Calculated properties

- GaAl4As4Sb in #44: DFT-PBEsol formation energy -0.3 eV per atom
- CoPt5Cu4 in #123: PET-OMat-S (machine-learned potential) formation energy -0.1 eV per atom
- HgN4H8Cl2 in C2/m: DFT-PBEsol formation energy -0.3 eV per atom
- AgCuO2 in P21/c: vdW-DF-cx formation energy -0.5 eV per atom
- V3Rh3Co2 in #71: DFT-PBEsol formation energy -0.3 eV per atom
- ScSeF in #12: DFT-r2SCAN (remark: doubtful: it includes the strain energy of another functional's geometry) formation energy -2.9 eV per atom
- Co2Cu2Al3 in #107: DFT-HSE06 (remark: doubtful) formation energy -0.3 eV per atom
- YGe2 in C2/m: DFT-r2SCAN formation energy -0.6 eV per atom
- MgCd3Se3Te in #25: N12 formation energy -0.5 eV per atom
- Hf2IrRhMn2Ga2 in #115: TPSS (remark: doubtful: it includes the strain energy of another functional's geometry) formation energy -0.5 eV per atom
- ZrSnSSe3 in #8: MACE-MPA-0 (machine-learned potential) (remark: doubtful: it includes the strain energy of another functional's geometry) formation energy -0.8 eV per atom
- Y2Cu2In in P4/mbm: PET-OMat-S (machine-learned potential) formation energy -0.4 eV per atom
- ZnCdGe2As4 in #1: DFT (LDA) (remark: doubtful: it includes the strain energy of another functional's geometry) formation energy 0.0 eV per atom
- Pt5GaAs in #123: rVV10 formation energy -0.3 eV per atom
- Sn2TiSe3Te3 in #8: DFT (LDA) (remark: doubtful: it includes the strain energy of another functional's geometry) formation energy -0.4 eV per atom
- CsMg4N2As in #123: PET-MAD-S 1.6 (machine-learned potential) formation energy -0.6 eV per atom